| crystal | space group | method | heat of formation [eV atom⁻¹] |
|---|---|---|---|
| Rh4BiP3S4 | R3 | MACE-MPA-0+D3(BJ) (machine-learned potential) | -0.70 |
| Zr2AgIn | P4/mmm, #123 | PET-MAD-S 1.6 (machine-learned potential) | -0.19 |